Calculated properties

Task: estimate the r2SCAN meta-GGA result for a nitrogen-on-oxygen substitution adjacent to a calcium-on-lanthanum substitution in rhombohedral perovskite LAO (ground-state configuration in each charge state) (remark: rough, as the host's stress is far from linear; depends on the cell's size; not checked against measurements).
Answer: relaxation volume for q = +3, E$_F$ at the VBM 9.3 Å3 and relaxation volume in charge state +3 with the Fermi level at the conduction band minimum 6.5 Å3

Task: estimate the r2SCAN meta-GGA result for a boron-on-magnesium substitution adjacent to an aluminum-on-magnesium substitution in B1 magnesia (ground-state configuration in each charge state) (remark: not checked against measurements).
Answer: relaxation volume for q = +2, E$_F$ at the VBM 0.1 Å3, relaxation volume in charge state +2 with the Fermi level at the conduction band minimum 19.7 Å3, min. slope of formation energy vs. (001) biaxial tensile strain across orientational variants of the defect, q = +2, E$_F$ = VBM -7 meV/%, largest (most positive) strain derivative of the formation energy among defect orientations, (001) biaxial tension, charge state +2, Fermi level at the valence band maximum 11 meV/%, dE_f/dε for uniaxial stress ∥ [110] (ε > 0 in tension, q = +2, E$_F$ = E$_{VBM}$, min. over orientations) -29 meV/% and maximum strain derivative of the defect formation energy over orientations, uniaxial tension along [110], charge state +2, Fermi level at the VBM 39 meV/%

Task: estimate the r2SCAN meta-GGA result for Cl trapped at a vacancy of Hf in HfC in Fm-3m (Cl next to 5 Hf and 5 C, host C displaced off the lattice sites) (remark: rough, from a coarse k-mesh).
Answer: trace of the relaxation volume tensor 9.0 Å3

Task: estimate the r2SCAN meta-GGA result for a vacancy of Cd in zinc-blende CdTe in F-43m (in its lowest form at each charge) (remark: not checked against measurements).
Answer: V$_{rel}$ (q = 0) -8.9 Å3, lowest (most negative or least positive) strain derivative of the formation energy among defect orientations, (001) biaxial tension, q = 0 -12 meV/%, upper bound over defect orientations of the formation energy change per unit tensile biaxial strain in the (001) plane, defect charge 0 68 meV/%, lowest slope of formation energy vs. tensile strain among defect orientations, uniaxial stress along [110], charge 0 -6 meV/% and maximum ∂E$_{form}$/∂ε over orientations, uniaxial tension along [110] with lateral relaxation, charge state 0 53 meV/%

Task: estimate the HSE06 hybrid DFT result for a phosphorus-on-nitrogen substitution adjacent to an arsenic-on-nitrogen substitution in α-gallium(III) nitride (ground-state configuration in each charge state) (remark: not checked against measurements).
Answer: relaxation volume for q = +1, E$_F$ at the VBM 30.7 Å3, relaxation volume in charge state +1 with the Fermi level at the conduction band minimum 36.8 Å3, linear strain dependence of the formation energy under in-plane biaxial tension on (001), defect charge +1, Fermi level pinned at the valence band edge -514 meV/%, dE_f/dε for uniaxial stress ∥ [100] (ε > 0 in tension, q = +1, E$_F$ = E$_{VBM}$, min. over orientations) -219 meV/% and maximum strain derivative of the defect formation energy over orientations, uniaxial tension along [100], charge state +1, Fermi level at the VBM -88 meV/%

Task: estimate the r2SCAN meta-GGA result for Br trapped at a vacancy of Ti in TiSi in Pnma (Br next to 4 Si and 4 Ti, host Si displaced off the lattice sites) (remark: rough, from a coarse k-mesh).
Answer: trace of the relaxation volume tensor 9.1 Å3

Q: What does r2SCAN meta-GGA give for S trapped at a vacancy of Al in TiAl3 in I4/mmm (the lowest of the inequivalent Al sites, S next to 4 Ti and 8 Al) (remark: rough, from a coarse k-mesh)?
A: The trace of the relaxation volume tensor is -3.4 Å3.

Q: What does DD-r2SCAN give for Hg on In's site in zinc-blende InP in F-43m (in its lowest form at each charge)?
A: The relaxation volume for q = -1, E$_F$ at the VBM is -0.9 Å3, the relaxation volume in charge state -1 with the Fermi level at the conduction band minimum is -15.0 Å3, the linear strain dependence of the formation energy under in-plane biaxial tension on (001), defect charge -1, Fermi level pinned at the valence band edge is 4 meV/% and the strain coefficient of the formation energy for uniaxial stress along [110], tension positive, charge state q = -1, E$_F$ = VBM is 2 meV/%.

Task: estimate the r2SCAN meta-GGA result for gold in an interstitial position in bixbyite yttria (minimum-energy geometry along the jump path) (remark: a rival form or path lies close; not checked against measurements).
Answer: relaxation volume for q = -1, E$_F$ at the VBM 23.7 Å3 and relaxation volume in charge state -1 with the Fermi level at the conduction band minimum 19.4 Å3

Q: What does DD-r2SCAN give for S on O's site next to a vacancy of O in monoclinic HfO2 in P21/c (in its lowest form at each charge) (remark: not checked against measurements)?
A: The relaxation volume for q = +1, E$_F$ at the VBM is 1.7 Å3 and the relaxation volume in charge state +1 with the Fermi level at the conduction band minimum is 3.0 Å3.

Task: estimate the r2SCAN meta-GGA result for a nitrogen-on-oxygen substitution adjacent to a hafnium-on-gallium substitution in β-gallium(III) oxide (ground-state configuration in each charge state) (remark: the pair may not be bound; not checked against measurements).
Answer: relaxation volume for q = +1, E$_F$ at the VBM 9.8 Å3 and relaxation volume in charge state +1 with the Fermi level at the conduction band minimum 17.0 Å3

Task: estimate the DD-r2SCAN result for Al on Si's site next to F on O's site in HfSiO4 in I41/amd (in its lowest form at each charge) (remark: not checked against measurements).
Answer: V$_{rel}$ (q = 0) 4.1 Å3, slope of the defect formation energy versus biaxial strain in the (001) plane (tensile positive) for charge state 0 -32 meV/%, lowest slope of formation energy vs. tensile strain among defect orientations, uniaxial stress along [100], charge 0 -43 meV/% and maximum ∂E$_{form}$/∂ε over orientations, uniaxial tension along [100] with lateral relaxation, charge state 0 13 meV/%